First-principles data

CH₂NH* on γ-TiAl(110) with Al termination by rev-vdW-DF2 → internal C-N bond length of the adsorbate 1.44 angstrom, internal N-H bond length of the adsorbate 1.02 angstrom